DFT results

BiTeF (space group P3m1) was studied in r²SCAN+rVV10, where its ρ equals 7.97 g/cm3, its energy above the lowest-energy combination of other phases equals 94 meV per atom and its E_coh per atom equals 3.22 eV atom⁻¹.

Within r2SCAN meta-GGA, sodium europium molybdate (space group I-4m2) is found to have a mean atomic volume of 15 Å³/atom.